DFT results

Compound, Symmetry, Functional, Bulk elastic modulus [GPa]
tetragonal Mo5PtAl2, "P-4m2, no. 115", EAM (force field), 205
double perovskite Ba2ScNbO6, Fm-3m, DFT-PBEsol, 160
Ag2InGaTeSe3, P1, MACE-MPA-0 (machine-learned potential), 41
orthorhombic Pt4CuAgGa2, "Cmmm, no. 65", DFT-HSE06, 197
Ni2AgAu, P2/m, SevenNet-0 (machine-learned potential), 153
monoclinic InAlGaP3, "Cc, no. 9", GFN1-xTB (tight binding), 72
cubic La2CdSi, "Fm-3m, no. 225", MACE-MPA-0 (machine-learned potential), 47
YInO3, R3c, MACE-MPA-0 (machine-learned potential), 145
tetragonal TiWIr6, "P4/mmm, no. 123", DFT-PBEsol, 355
hexagonal Zr4In3, "P6/mmm, no. 191", DFT-HSE06, 105
monoclinic Y6Sb3AsSe2, "C2, no. 5", PET-OMat-S (machine-learned potential), 65
Li2HfZn2In, I4/mmm, DFT-PBEsol, 56